Computed values

Y3Si2 [R-3m]
functional: optB88-vdW
volume: 28.3 Å³ per atom

FeNiAs [P$\bar{6}$2m]
functional: DFT (PBEsol)
remark: not the ground state; doubtful: the cells may be in different spin or electronic states, so their differences needn't come from the stated change
density of states within about 0.4 eV of the Fermi level: 0.803 states/eV per atom

MgSbS$_2$I [C2/m]
functional: r²SCAN+SOC
formation energy: -0.91 eV per atom

Ga$_3$AlP$_3$As [Amm2]
functional: MS0
volume: 21.1 Å³ per atom

HfZrRh$_2$P$_2$ [R3m]
functional: r2SCAN meta-GGA
mean electron effective mass: 0.34 electron masses

Ni$_2$SnSb [R$\bar{3}$m]
functional: HSE06 hybrid DFT
remark: doubtful: it relaxed to a cell whose proportions differ from the given one's by over 8%
density of states within about 0.2 eV of the Fermi level: 0.478 states/eV per atom
mean Fermi velocity: 9.023 10⁵ m/s

BeCd$_2$STe$_2$ [I$\bar{4}$m2]
functional: DFT (PBEsol)
elastic Debye temperature: 220.4 K

zincblende BeS [F$\bar{4}$3m], -0.75% biaxial strain in the (110) plane
functional: HSE06 hybrid DFT
theoretical smallest direct gap: 6.853 eV

Na$_2$Cu$_2$ZrO$_4$ [C2/m]
functional: SevenNet-0 (machine-learned potential)
shear modulus (Hill average): 24.15 GPa
Young's modulus (Hill average): 65.60 GPa
Poisson's ratio (Hill average): 0.358
longitudinal speed of sound in a polycrystal: 4.934 km/s
transverse speed of sound in a polycrystal: 2.318 km/s
elastic Debye temperature: 326.4 K

Hf2PdSi2 [Immm]
functional: HSE06 hybrid DFT
remark: without LO-TO splitting
highest zone-center phonon frequency: 458 cm⁻¹

Si3Ge2Sn [I-4m2], -1.2% uniaxial strain along [001]
functional: HSE06 hybrid DFT
theoretical smallest direct gap: 0.739 eV

Rb$_2$Au$_6$SiGe [R3m]
functional: DFT (PBEsol)
formation energy: -0.19 eV per atom

InGa$_2$BAs$_2$P$_2$ [Cm]
functional: HSEsol+SOC
remark: doubtful
mean electron effective mass: 0.17 electron masses

NaBC [P6$_3$/mmc]
functional: AFQMC
cohesive energy: 4.951 eV/atom

Ta$_2$Mo$_3$Ni [R$\bar{3}$m], on the lattice of Ta2V3Ni
functional: rSCAN
density of states within about 0.2 eV of the Fermi level: 1.034 states/eV per atom

Cu2GeS3 [P31m]
functional: DFT (PBEsol)
bulk modulus: 80 GPa